Calculated properties

According to AM05, a Ta dopant on a Ge site in half-Heusler PtTiGe in F-43m (1 out of 8) (remark: doubtful: the moment doesn't fit the electron count, so bands are partly filled on this k-mesh) has a net spin moment of the cell of 0.844 μB and a largest spin moment on one atom of 0.189 μB.
At the optB88-vdW level, a neutral vacancy on the O sublattice (site 8 of 10) in V2NbTaO10 in P1 (28-atom host supercell) shows a net spin moment of the cell of 2 μB and a largest spin moment on one atom of 0.887 μB.
According to PBEsol, a Rb dopant on a Ba site in Ruddlesden-Popper ZrBa2O4 in I4/mmm (1 out of 10) (remark: doubtful) has a net spin moment of the cell of 0.407 μB and a largest spin moment on one atom of 0.055 μB.
At the r²SCAN+D3(BJ) level, a Cu dopant on a Hg site in Zn5Hg2Se7 in Imm2 (1 out of 4) (remark: doubtful: the moment doesn't fit the electron count, so bands are partly filled on this k-mesh) shows a net spin moment of the cell of 0.664 μB and a largest spin moment on one atom of 0.202 μB.
According to PBEsol, a neutral vacancy on the Zn sublattice (site 3 of 3) in Zn3Mg2Se3Te2 in Cm (30-atom host supercell) (remark: doubtful) has a net spin moment of the cell of 0.398 μB and a largest spin moment on one atom of 0.073 μB.
According to PBEsol+U, a Ni dopant on a Mn site in MnRb2F4 in C2/m (1 out of 4) has a net spin moment of the cell of 3 μB and a largest spin moment on one atom of 4.609 μB.
At the PBEsol level, a neutral Cl-on-In antisite in MgInCl3 in Pm-3m (40-atom cell) (remark: doubtful: the moment doesn't fit the electron count, so bands are partly filled on this k-mesh) shows a net spin moment of the cell of 1.068 μB and a largest spin moment on one atom of 0.663 μB.
At the r2SCAN level, a Zn dopant on an Au site in CuAuF6 in R-3 (1 out of 4) (remark: doubtful: two programs disagree under PBEsol) shows a net spin moment of the cell of 0.000 μB and a largest spin moment on one atom of 0.001 μB.
According to WC, an As dopant on an O site in NiAs-type BaO in P63/mmc (1 out of 24) has a net spin moment of the cell of 1 μB and a largest spin moment on one atom of 0.582 μB.
According to TASK, a C dopant on a N site (7-fold site) in Sr3Li4Si2N6 in C2/m (1 out of 18) has a net spin moment of the cell of 1 μB and a largest spin moment on one atom of 0.372 μB.
At the EV93 level, a P dopant on a Se site (site 5 of 5) in Zn5MgSSe5 in Pm (1 out of 10) (remark: doubtful: the moment doesn't fit the electron count, so bands are partly filled on this k-mesh) shows a net spin moment of the cell of 0.545 μB and a largest spin moment on one atom of 0.104 μB.
According to r2SCAN, a Ge dopant on a P site (site 3 of 8) in AlGaIn2P4 in Pm (1 out of 16) (remark: doubtful) has a net spin moment of the cell of 0.372 μB and a largest spin moment on one atom of 0.084 μB.
According to r²SCAN+D3(BJ), a Re dopant on a Mg site in MgSiO3 post-perovskite (Re doping level: 25%) has a net spin moment of the cell of 1 μB and a largest spin moment on one atom of 0.539 μB.
According to rVV10, an In dopant on a Cd site in ordered Mg0.5Cd0.5I2 in R-3m (1 out of 4) (remark: doubtful: the moment doesn't fit the electron count, so bands are partly filled on this k-mesh) has a net spin moment of the cell of 0.555 μB and a largest spin moment on one atom of 0.171 μB.
According to r2SCAN, a Ta dopant on a Zr site in zircon (ZrSiO4) (1 out of 8) has a net spin moment of the cell of 1 μB and a largest spin moment on one atom of 0.565 μB.
According to r2SCAN, a neutral vacancy on the Pd sublattice (next to 10 Ni and 2 Pd) in Ni7Pd3 in C2/m (30-atom host supercell) (remark: doubtful: the k-mesh, or the interpolation on it, may be too coarse) has a net spin moment of the cell of 19.02 μB.
According to r2SCAN, a neutral vacancy on the P sublattice (next to 3 Al and 1 Ga) in Al2GaP3 in P63mc (36-atom host supercell) has a net spin moment of the cell of 1 μB and a largest spin moment on one atom of 0.137 μB.
According to PBEsol, a Sn dopant on a Ta site in Ta2Zn3O8 in C2/c (1 out of 4) has a net spin moment of the cell of 0.999 μB and a largest spin moment on one atom of 0.194 μB.
At the r²SCAN+D3(BJ)-ATM level, a S dopant on a Cl site (12-fold site) in SrBa2Cl6 in P-62m (1 out of 36) shows a net spin moment of the cell of 1 μB and a largest spin moment on one atom of 0.774 μB.
At the r²SCAN+D3(BJ) level, a neutral Li interstitial in Se in P212121 (32-atom cell) shows a net spin moment of the cell of 1 μB and a largest spin moment on one atom of 0.250 μB.
At the LDA level, an In dopant on a Si site in wurtz-kesterite FeAg2SiS4 (1 out of 4) shows a net spin moment of the cell of 17 μB and a largest spin moment on one atom of 3.294 μB.
At the PBEsol level, a Pd dopant on a Sc site (site 3 of 3) in monoclinic Sc2O3 (1 out of 12) shows a net spin moment of the cell of 1 μB and a largest spin moment on one atom of 0.508 μB.
According to r2SCAN, a neutral As-on-Al antisite (site 2 of 4) in In2Al2AsSb3 in Cm (48-atom cell) (remark: doubtful) has a net spin moment of the cell of 0.222 μB and a largest spin moment on one atom of 0.026 μB.
According to PBEsol, an Ag dopant on an Al site (site 1 of 2) in rhombohedral Al4C3 (1 out of 16) (remark: doubtful: the moment doesn't fit the electron count, so bands are partly filled on this k-mesh) has a net spin moment of the cell of 0.623 μB and a largest spin moment on one atom of 0.113 μB.